Calculated properties

Compound  Space group  Case  Functional  Remark  Result
B2 PtAl  Pm-3m  (110) surface, 4.3 Å film  DFT (LDA)  -  density of states within about 0.2 eV of the Fermi level 0.529 states/eV per atom
L10 NiCu  -  (110) surface plane, 10.3 Å thin film  DFT (LDA)  doubtful  density of states within about 0.2 eV of the Fermi level 1.316 states/eV per atom
monoclinic CuClBr  Cm, #8  nanosheet, 1-layer-thick film  PBE+D3(BJ)  -  density of states within about 0.2 eV of the Fermi level 0.945 states/eV per atom
pyrite-type PtBi<sub>2</sub>  Pa-3, #205  (001) surface plane, 10.1 Å thin film  DFT-PBEsol  -  density of states within about 0.2 eV of the Fermi level 0.443 states/eV per atom
tetragonal WSi<sub>2</sub>  I4/mmm, #139  (001) surface plane, 15.6 Å thin film  rev-vdW-DF2  -  density of states within about 0.2 eV of the Fermi level 0.395 states/eV per atom
tetragonal TaSiAs  P4/nmm, #129  (100) surface plane, 8.7 Å thin film  DFT-PBEsol  -  density of states within about 0.2 eV of the Fermi level 0.491 states/eV per atom
orthorhombic Ta<sub>4</sub>VC<sub>5</sub>  Immm, #71  (010) surface plane, 4.4 Å thin film  DFT-PBEsol  -  density of states within about 0.2 eV of the Fermi level 0.405 states/eV per atom
R8 Ge  R-3, #148  -  DFT (LDA)  -  density of states within about 0.2 eV of the Fermi level 0.151 states/eV per atom
L10 NiPt  P4/mmm, #123  (101) surface plane, 13.0 Å thin film  DFT-PBE  -  density of states within about 0.2 eV of the Fermi level 1.553 states/eV per atom; spin polarisation near the Fermi level -59.55 %; largest spin moment on one atom 0.838 μB
orthorhombic PtPdGe<sub>2</sub>  Pmn2<sub>1</sub>, #31  (100) surface plane, 3.7 Å thin film  DFT-PBEsol  -  density of states within about 0.2 eV of the Fermi level 0.391 states/eV per atom
ScRuGe  P-62m  (10-10) surface, 11.9 Å film  DFT-PBEsol  -  density of states within about 0.2 eV of the Fermi level 0.581 states/eV per atom
cubic Fe  Fm-3m, #225  (001) surface plane, 8.5 Å thin film  DFT-PBEsol  doubtful  density of states within about 0.2 eV of the Fermi level 2.261 states/eV per atom
orthorhombic FeB<sub>4</sub>  Pnnm, #58  (010) surface plane, 13.2 Å thin film  DFT (LDA)  -  density of states within about 0.2 eV of the Fermi level 0.240 states/eV per atom; spin polarisation near the Fermi level -4.96 %; largest spin moment on one atom 0.266 μB
tetragonal YAg<sub>2</sub>  I4/mmm, #139  (100) surface plane, 5.4 Å thin film  PW91  -  density of states within about 0.2 eV of the Fermi level 0.822 states/eV per atom
TiSi  -  (001) film, about 10 Å thick, with V for the outermost Si  DFT-PBEsol  -  density of states within about 0.2 eV of the Fermi level 0.872 states/eV per atom; spin polarisation near the Fermi level -1.63 %; largest spin moment on one atom 0.612 μB
tetragonal HfCoNiSi<sub>2</sub>  P4/nmm, #129  (100) surface plane, 3.7 Å thin film  DFT (r2SCAN)  -  density of states within about 0.2 eV of the Fermi level 0.717 states/eV per atom
4H-Ag  P6<sub>3</sub>/mmc, #194  -  RPBE  -  density of states within about 0.2 eV of the Fermi level 0.284 states/eV per atom; mean Fermi velocity 13.65 10⁵ m/s
TiH<sub>2</sub>  -  (111) thin film, approx. thickness 10 Å, Br instead of the outermost H  DFT (LDA)  -  density of states within about 0.2 eV of the Fermi level 0.493 states/eV per atom
CaCO  -  (100) thin film, approx. thickness 9 Å, B instead of the outermost C  DFT-PBEsol  -  density of states within about 0.2 eV of the Fermi level 0.471 states/eV per atom
cubic V<sub>2</sub>MoRu  Fm-3m, #225  -  DFT (LDA)  -  density of states within about 0.2 eV of the Fermi level 0.556 states/eV per atom
monoclinic Nb<sub>2</sub>WMoS<sub>8</sub>  Cm, #8  nanosheet, 2-layer slab  PBE+D3(BJ)  -  density of states within about 0.2 eV of the Fermi level 0.476 states/eV per atom
hexagonal TaSSe  P6<sub>3</sub>mc, #186  nanosheet, 2-layer slab  PBE+D3(BJ)  -  density of states within about 0.2 eV of the Fermi level 0.775 states/eV per atom
trigonal TiSTe  P3m1, #156  -  DFT (LDA)  doubtful  density of states within about 0.2 eV of the Fermi level 0.400 states/eV per atom
tetragonal CuSnO<sub>2</sub>  P4mm, #99  nanosheet, 3-layer slab  PBEsol+D3(BJ)  doubtful  density of states within about 0.2 eV of the Fermi level 0.375 states/eV per atom